First-principles data

Formula & Case & Method & Remark & C$_Q$(⁶⁹Ga) [MHz] & EFG asymmetry (V$_{xx}$ − V$_{yy}$)/V$_{zz}$ & Voronoi atomic spin population ρ [electrons] & s-orbital spin population in the atom's PAW sphere [electrons] & PAW-sphere p spin population of the atom [electrons] & d-projected spin magnetization within the atom's PAW sphere [electrons] \\
\hline
gallium nitride & Ti$_\text{i}$, charge +1, spin 3/2, about C3v symmetry, nucleus: Ga with 4 N at 1.92 to 1.95 Å, 4.08 Å from the atom with the most spin, mean of 3 alike & HSE & the ground state is unsure & 2.41 & 0.63 & 0.008 & -0.001 & -0.001 & 0.004 \\